- Hf3 S1 Se7 Zr1, ultrathin sheet: MS2 ionization potential (IP) 5.75 eV
- cubic Ag1 Au2 Cu1 (Fm-3m, no. 225), on the lattice of Pt2AgCu: PBEsol density of states N(E) averaged over approximately EF ± 0.2 eV 0.263 states/eV per atom, average Fermi velocity 13.05 10⁵ m/s